Computed values

Task: estimate the HSE06 hybrid DFT result for K$_2$NpGeS$_4$ (P2/m, monoclinic).
Answer: calculated band gap 1.7 eV

Task: estimate the r2SCAN meta-GGA result for Mg2Rh3Sn (Cmmm).
Answer: states at the Fermi level 0.26 per eV per atom

Task: estimate the r2SCAN meta-GGA result for LaAu$_4$Sb (F$\bar{4}$3m, cubic).
Answer: mean Bader basin volume (La) 20.8 Å³, mean Bader basin volume (Au) 20.7 Å³ and mean Bader basin volume (Sb) 27.0 Å³

Q: What does r2SCAN meta-GGA give for CsRbRuO4 (P21/m)?
A: The formation energy is -1.5 eV per atom.

Q: What does r2SCAN meta-GGA give for Sc$_4$Ir$_2$Si (R$\bar{3}$m, rhombohedral)?
A: The permittivity at 633 nm (ε1) is 3.9 and the permittivity at 633 nm (ε2) is 16.

Q: What does r2SCAN meta-GGA give for In7Sn5 (Pmm2)?
A: The nearest neighbours (In–In) is 3.19 Å and the nearest neighbours (Sn–Sn) is 3.19 Å.

Q: What does r2SCAN+rVV10 give for BiICl$_2$ (C2/m, monoclinic)?
A: The nearest neighbours (Bi–Cl) is 2.72 Å and the nearest neighbours (Bi–I) is 3.06 Å.

Q: What does r2SCAN meta-GGA give for Ni$_5$PdSbTe$_2$ (I4mm, tetragonal)?
A: The states at Fermi level with spin-orbit coupling is 0.50 per eV per atom.

Q: What does r2SCAN meta-GGA give for KTbMo$_2$O$_8$ (Pbcn, orthorhombic)?
A: The electron effective mass is 3.60 electron masses.

Task: estimate the r2SCAN+rVV10 result for BaHCl$_3$ (P2$_1$/c, monoclinic).
Answer: distance to the next valence band 0.00 eV

Task: estimate the r2SCAN meta-GGA result for ScTaRh$_2$Bi$_2$ (Pmn2$_1$, orthorhombic).
Answer: hole mass (along a) 0.29 m_e, hole mass (along c) 0.62 m_e and hole mass (along b) 20 m_e

Task: estimate the r2SCAN meta-GGA result for CaMgIr$_4$ (F$\bar{4}$3m, cubic).
Answer: unscreened plasma energy of free electrons 3.99 eV, plasmonic quality −ε1/ε2 at 633 nm 0.38, sunlight absorbed by an opaque piece 32 %, daylight through a 10 nm film 12 % and mean interband ε2 from 800 to 2500 nm 49

Q: What does r2SCAN meta-GGA give for La$_2$Cu$_4$GaGe$_3$ (P$\bar{4}$m2, tetragonal)?
A: The states at the Fermi level per eV per atom of its element (La 5d) is 0.54, the states at the Fermi level per eV per atom of its element (La 4f) is 0.090, the states at the Fermi level per eV per atom of its element (Cu 3d) is 0.14, the states at the Fermi level per eV per atom of its element (Ga 4s) is 0.073, the states at the Fermi level per eV per atom of its element (Ga 4p) is 0.34 and the states at the Fermi level per eV per atom of its element (Ge 4s) is 0.030.

Task: estimate the r2SCAN meta-GGA result for CuIn$_2$S$_4$ (Imma, orthorhombic).
Answer: electrons per atom (filled shells, Cu 3d) 9.5, band centre from the valence band top (filled shells, Cu 3d) -2.47 eV, electrons per atom (filled shells, In 5s) 0.9, band centre from the valence band top (filled shells, In 5s) -6.41 eV, electrons per atom (filled shells, In 5p) 1.5 and electrons per atom (filled shells, S 3p) 4.7

Task: estimate the HSE06 hybrid DFT result for ZrTiAs$_2$Te$_2$ (Imm2, orthorhombic).
Answer: calculated band gap with spin-orbit coupling 0.00 eV

Task: estimate the r2SCAN meta-GGA result for ScZr2TaC4 (P2/m).
Answer: volume 12 Å³ per atom

Q: What does r2SCAN meta-GGA give for Cu$_9$(PO$_4$)$_8$ (P$\bar{1}$, triclinic)?
A: The mean Bader charge (Cu) is 1.37 e, the mean Bader charge (P) is 3.86 e and the mean Bader charge (O) is -1.35 e.

Q: What does r2SCAN+rVV10 give for Ba2AuP (Fm-3m)?
A: The formation energy is -1.1 eV per atom.

Q: What does r2SCAN meta-GGA give for IrPt$_2$ (P$\bar{3}$m1, trigonal)?
A: The mean Bader charge (Ir) is 0.10 e and the mean Bader charge (Pt) is -0.05 e.

Q: What does r2SCAN meta-GGA give for Sr$_8$Ca$_2$La (C2/m, monoclinic)?
A: The quadrupole coupling size (La) is 8.69 MHz and the highest NQR line (La) is 1.79 MHz.

Task: estimate the r2SCAN meta-GGA result for Zr$_2$RuPdBi$_2$ (I$\bar{4}$2d, tetragonal).
Answer: bulk modulus 126 GPa

Q: What does r2SCAN meta-GGA give for Li$_3$SnSiO$_4$(BO$_3$) (P2$_1$/m, monoclinic)?
A: The formation energy is -2.4 eV per atom.

Q: What does r2SCAN meta-GGA give for SrGaIrO$_6$ (P312, trigonal)?
A: The formation energy is -1.6 eV per atom.

Q: What does r2SCAN meta-GGA give for Sc$_4$CuAl$_{12}$ (Im$\bar{3}$m, cubic)?
A: The unscreened plasma energy of free electrons is 3.52 eV, the lowest plasmon is 15.44 eV, the plasmonic quality −ε1/ε2 at 633 nm is 0.04, the sunlight absorbed by an opaque piece is 37 %, the daylight through a 10 nm film is 15 % and the mean interband ε2 from 800 to 2500 nm is 44.

Task: estimate the r2SCAN meta-GGA result for NiPdAs$_4$ (P2$_1$/c, monoclinic).
Answer: permittivity at 633 nm (ε1) 12 and permittivity at 633 nm (ε2) 34

Q: What does r2SCAN meta-GGA give for ordered IrIn$_{0.5}$Ga$_{0.5}$ (P4/mmm, tetragonal)?
A: The calculated band gap with spin-orbit coupling is 0.00 eV.

Q: What does r2SCAN meta-GGA give for NiRh2Sn4 (R-3m)?
A: The states at Fermi level with spin-orbit coupling is 0.42 per eV per atom.

Q: What does r2SCAN+rVV10 give for Au$_2$SnF$_8$ (P$\bar{1}$, triclinic)?
A: The gap slope with pressure is 8.5 meV/GPa, the calculated gap slope with log volume is -0.28 eV, the calculated least direct gap slope with log volume is -0.12 eV and the hydrostatic bulk modulus is 33.2 GPa.

Task: estimate the r2SCAN meta-GGA result for LaPd$_2$Zn (Pnma, orthorhombic).
Answer: permittivity at 633 nm (ε1) 0.10 and permittivity at 633 nm (ε2) 17

Task: estimate the r2SCAN meta-GGA result for Ca2PtGe2 (C2/m).
Answer: states at Fermi level with spin-orbit coupling 0.32 per eV per atom

Task: estimate the r2SCAN+SOC result for Li$_2$In$_2$SiSe$_6$ (Cc, monoclinic).
Answer: valence spin splitting 6 meV, valence spin splitting coefficient α 0.12 eV Å and conduction spin splitting 0.00 meV

Q: What does r2SCAN+rVV10 give for CH6Cl5Hg2N3 (C2221)?
A: The formation energy is -0.6 eV per atom.